Calculated properties

harmonic transition-state theory on RPBE//rev-vdW-DF2 run on formation of cyclo[CCCHCH(O)CHCH]* and H* from cyclo[CCHCHCH(O)CHCH]* on the Ir(100) facet finished: base-10 logarithm of the forward reaction rate constant in s⁻¹ at 200 °C = 9.1, base-10 logarithm of the forward reaction rate constant in s⁻¹ at 300 °C = 9.9, base-10 logarithm of the forward reaction rate constant in s⁻¹ at 400 °C = 10.4, log10(k_rev/s⁻¹) at 300 °C, per site at unit coverages = 7.8
harmonic transition-state theory on rev-vdW-DF2 run on the reaction AlHF* → AlH* + F* on Al-terminated NiAl(100) (remark: this method missed its lab check on barriers) finished: base-10 logarithm of the forward reaction rate constant in s⁻¹ at 200 °C = 7.5, base-10 logarithm of the forward reaction rate constant in s⁻¹ at 300 °C = 8.3, base-10 logarithm of the forward reaction rate constant in s⁻¹ at 400 °C = 8.8, log10(k_rev/s⁻¹) at 300 °C, per site at unit coverages = 5.6
harmonic transition-state theory on rev-vdW-DF2 run on reaction Rh(Me-amd)(CO)2* → Rh(Me-amd)(CO)* + CO* on Rh(111) precovered with 5.1 C2H5 per nm², 1.57 nm² cell, Me-amd: N,N'-dimethylacetamidinate (remark: this method missed its lab check on clean surfaces' barriers; a ligand is bound by another atom than usual; may be too fast, as any rise to the separated fragments isn't counted) finished: base-10 logarithm of the forward reaction rate constant in s⁻¹ at 200 °C = 12.4, base-10 logarithm of the forward reaction rate constant in s⁻¹ at 300 °C = 12.6, base-10 logarithm of the forward reaction rate constant in s⁻¹ at 400 °C = 12.7
harmonic transition-state theory on r2SCAN+rVV10//rev-vdW-DF2 run on the reaction HCOOH* → HCOO* + H* on Mo(321) precovered with 2.7 CH2CHCH2 per nm², 1.11 nm² cell (remark: the same calculation in rev-vdW-DF2 missed its lab check on clean surfaces' barriers) finished: base-10 logarithm of the forward reaction rate constant in s⁻¹ at 200 °C = 11.3, base-10 logarithm of the forward reaction rate constant in s⁻¹ at 300 °C = 11.6, base-10 logarithm of the forward reaction rate constant in s⁻¹ at 400 °C = 11.8, log10(k_rev/s⁻¹) at 300 °C, per site at unit coverages = -1.1